## Hf6C5O (space group C2/m), (010) slab, 9.8 Å film
DFT-HSE06 results
electron work function: 3.58 eV

## VNiGe (space group P21/m)
DFT (LDA) results
electronic DOS in a window of about ±0.2 eV centered on the Fermi energy: 0.600 states/eV per atom

## Ca4Fe4P4CN3 (space group I4mm)
DFT-r2SCAN results
electronic DOS in a window of about ±0.4 eV centered on the Fermi energy: 0.403 states/eV per atom
ΔH_mix relative to CaFePN (P4/nmm) and CaFePC (P4/nmm): 9.076 meV/atom

## vanadium monoselenide (VSe) (space group Cmcm), Na substitutional on vanadium, 1 in 16
DFT-PBEsol results
remark: doubtful: the moment doesn't fit the electron count, so bands are partly filled on this k-mesh
net spin magnetic moment per cell: 2.74 μ_B
max. atomic spin moment ms: 2.108 μ_B

## MnCo4Ni4 (space group I4/mmm)
MEAM (force field) results
remark: without LO-TO splitting
highest optical phonon frequency at Γ: 284 cm-1

## Li2CaAg2As2 (space group R-3m), (10-11) slab, 7.5 Å film
r2SCAN+SOC results
conduction band minimum below the vacuum level: 3.07 eV

## YSc2Al3N6 (space group P2/m)
DFT-HSE06 results
remark: doubtful: it includes the strain energy of another functional's geometry
ΔH_mix relative to YSc5N6 (P2/m) and YAl5N6 (P2/m): 160.2 meV/atom

## HfPt6Cu (space group P4/mmm), neutral Cu-on-Pt antisite (next to 4 Hf and 8 Pt), 32-atom cell, from the pure elements
BEEF-vdW results
remark: doubtful: it includes the strain energy of another functional's geometry
defect formation enthalpy ΔHf: 0.36 eV

## Zn2Al7 (space group P-31m), (10-10) slab, 4.2 Å film
DFT-HSE06 results
electronic DOS in a window of about ±0.2 eV centered on the Fermi energy: 0.372 states/eV per atom

## GaAl7N7As (space group Pm), Sc substitutional on Al (site 1 of 7), 1 in 14
SevenNet-0 (machine-learned potential) results
substitutional energy: -0.82 eV

## RhPd2Cu5 (space group I4/mmm), (100) surface, 7.6 Å film
DFT-PBEsol results
electron work function: 4.99 eV

## CoPt2 (space group I4/mmm), (110) slab, 5.7 Å film
DFT-PBEsol results
electronic DOS in a window of about ±0.2 eV centered on the Fermi energy: 1.449 states/eV per atom
spin polarization near the Fermi level: -34.91 %
max. atomic spin moment ms: 2.081 μ_B